r2SCAN+rVV10 predicts that hexagonal RbKNaBi [P6_3mc] has a mean Bader charge on rubidium atoms of 0.66 e, a mean Bader charge on potassium atoms of 0.71 e, a mean Bader charge on sodium atoms of 0.74 e and a mean Bader charge on bismuth atoms of -2.11 e.

r2SCAN+rVV10 predicts that triclinic ZnF6 [P-1] has a mean Bader charge on zinc atoms of 1.51 e and a mean Bader charge on fluorine atoms of -0.25 e.

r2SCAN predicts that cubic ScRuGa2 [Fm-3m] has a mean Bader charge on scandium atoms of 1.45 e, a mean Bader charge on ruthenium atoms of -1.07 e and a mean Bader charge on gallium atoms of -0.19 e.

r2SCAN+rVV10 gives C16H8N4 [P21/c] a mean Bader charge on carbon atoms of 0.27 e, a mean Bader charge on hydrogen atoms of 0.08 e and a mean Bader charge on nitrogen atoms of -1.24 e.

r2SCAN+rVV10 gives TiMoBi [Cmcm] a mean Bader charge on titanium atoms of 1.10 e, a mean Bader charge on molybdenum atoms of -0.59 e and a mean Bader charge on bismuth atoms of -0.52 e.

r2SCAN predicts that Sr3Zn4 [Immm] has a mean Bader charge on strontium atoms of 1.27 e and a mean Bader charge on zinc atoms of -0.95 e.

r2SCAN+rVV10 predicts that Ca3Sc2Bi4 [C2/m] has a mean Bader charge on calcium atoms of 1.38 e, a mean Bader charge on scandium atoms of 1.46 e and a mean Bader charge on bismuth atoms of -1.77 e.

r2SCAN predicts that Ti2MoGe [P4/mmm] has a mean Bader charge on titanium atoms of 1.14 e, a mean Bader charge on molybdenum atoms of -0.99 e and a mean Bader charge on germanium atoms of -1.28 e.

r2SCAN+rVV10 predicts that Rb2HgZrCl6 [R-3] has a mean Bader charge on rubidium atoms of 0.89 e, a mean Bader charge on mercury atoms of 0.02 e, a mean Bader charge on zirconium atoms of 2.45 e and a mean Bader charge on chlorine atoms of -0.71 e.

r2SCAN gives Ag3Sn5P6 [I-43m] a mean Bader charge on silver atoms of 0.13 e, a mean Bader charge on tin atoms of 0.85 e and a mean Bader charge on phosphorus atoms of -0.78 e.

r2SCAN+rVV10 gives orthorhombic La4GeBiN [Cmcm] a mean Bader charge on lanthanum atoms of 1.39 e, a mean Bader charge on germanium atoms of -2.01 e, a mean Bader charge on bismuth atoms of -1.77 e and a mean Bader charge on nitrogen atoms of -1.77 e.

r2SCAN+rVV10 predicts that monoclinic C14H16N6O2 [Cc] has a mean Bader charge on carbon atoms of 0.37 e, a mean Bader charge on hydrogen atoms of 0.13 e, a mean Bader charge on oxygen atoms of -0.98 e and a mean Bader charge on nitrogen atoms of -0.87 e.

r2SCAN predicts that tetragonal SrZrNbIr2 [I-4m2] has a mean Bader charge on strontium atoms of 1.35 e, a mean Bader charge on zirconium atoms of 1.52 e, a mean Bader charge on niobium atoms of 1.06 e and a mean Bader charge on iridium atoms of -1.96 e.

r2SCAN gives tetragonal HfTi2Zn [P4/mmm] a mean Bader charge on hafnium atoms of 0.31 e, a mean Bader charge on titanium atoms of 0.57 e and a mean Bader charge on zinc atoms of -1.46 e.

r2SCAN gives Sc6GaAs2S3 [C2/m] a mean Bader charge on scandium atoms of 1.63 e, a mean Bader charge on gallium atoms of -1.71 e, a mean Bader charge on arsenic atoms of -1.76 e and a mean Bader charge on sulfur atoms of -1.53 e.

r2SCAN+rVV10 gives rhombohedral InZrTe2 [R3m] a mean Bader charge on indium atoms of 0.46 e, a mean Bader charge on zirconium atoms of 1.62 e and a mean Bader charge on tellurium atoms of -1.04 e.

r2SCAN+U gives orthorhombic Np3O8 [Cmmm] a mean Bader charge on neptunium atoms of 2.84 e and a mean Bader charge on oxygen atoms of -1.07 e.

r2SCAN predicts that Ba3Sr2CaO6 [C2/m] has a mean Bader charge on barium atoms of 1.46 e, a mean Bader charge on strontium atoms of 1.55 e, a mean Bader charge on calcium atoms of 1.56 e and a mean Bader charge on oxygen atoms of -1.50 e.

r2SCAN gives tetragonal SnRuSbO6 [P4_2nm] a mean Bader charge on tin atoms of 2.61 e, a mean Bader charge on ruthenium atoms of 1.65 e, a mean Bader charge on antimony atoms of 3.03 e and a mean Bader charge on oxygen atoms of -1.21 e.

r2SCAN gives cubic Co3CrSe4 [P-43m] a mean Bader charge on cobalt atoms of 0.62 e, a mean Bader charge on chromium atoms of 0.98 e and a mean Bader charge on selenium atoms of -0.71 e.

r2SCAN+U gives tetragonal CeCrZrO6 [P4_2nm] a mean Bader charge on cerium atoms of 2.43 e, a mean Bader charge on chromium atoms of 2.12 e, a mean Bader charge on zirconium atoms of 2.67 e and a mean Bader charge on oxygen atoms of -1.20 e.

r2SCAN predicts that triclinic NpCoGe [P-1] has a mean Bader charge on neptunium atoms of 1.20 e, a mean Bader charge on cobalt atoms of -0.29 e and a mean Bader charge on germanium atoms of -0.90 e.

r2SCAN predicts that ScMg2Rh3 [P-3m1] has a mean Bader charge on scandium atoms of 1.56 e, a mean Bader charge on magnesium atoms of 1.58 e and a mean Bader charge on rhodium atoms of -1.57 e.

r2SCAN gives monoclinic Sc2Mn4Al3C3 [C2/c] a mean Bader charge on scandium atoms of 1.61 e, a mean Bader charge on manganese atoms of 0.44 e, a mean Bader charge on aluminum atoms of -0.14 e and a mean Bader charge on carbon atoms of -1.52 e.

r2SCAN gives tetragonal Mg2Ag6Zn [P4_2/mnm] a mean Bader charge on magnesium atoms of 1.58 e, a mean Bader charge on silver atoms of -0.53 e and a mean Bader charge on zinc atoms of 0.00 e.

r2SCAN gives tetragonal SrPt2In7 [I4/mmm] a mean Bader charge on strontium atoms of 1.24 e, a mean Bader charge on platinum atoms of -1.29 e and a mean Bader charge on indium atoms of 0.19 e.

r2SCAN predicts that orthorhombic TiZn4 [Imma] has a mean Bader charge on titanium atoms of 1.25 e and a mean Bader charge on zinc atoms of -0.31 e.

r2SCAN+U predicts that tetragonal CsW2O6 [I4_1/amd] has a mean Bader charge on cesium atoms of 0.92 e, a mean Bader charge on tungsten atoms of 3.10 e and a mean Bader charge on oxygen atoms of -1.19 e.

r2SCAN predicts that monoclinic Ce2WMoN6 [P2_1/c] has a mean Bader charge on cerium atoms of 2.08 e, a mean Bader charge on tungsten atoms of 2.50 e, a mean Bader charge on molybdenum atoms of 2.21 e and a mean Bader charge on nitrogen atoms of -1.48 e.

r2SCAN predicts that Na4Yb2SiP4 [Cc] has a mean Bader charge on sodium atoms of 0.81 e, a mean Bader charge on ytterbium atoms of 1.42 e, a mean Bader charge on silicon atoms of 1.78 e and a mean Bader charge on phosphorus atoms of -1.96 e.

r2SCAN+rVV10 gives tetragonal Rb4Ru2OCl10 [I4/mmm] a mean Bader charge on rubidium atoms of 0.87 e, a mean Bader charge on ruthenium atoms of 1.48 e, a mean Bader charge on oxygen atoms of -0.75 e and a mean Bader charge on chlorine atoms of -0.57 e.

r2SCAN gives monoclinic La8Ru2Rh3 [C2/m] a mean Bader charge on lanthanum atoms of 1.04 e, a mean Bader charge on ruthenium atoms of -1.75 e and a mean Bader charge on rhodium atoms of -1.62 e.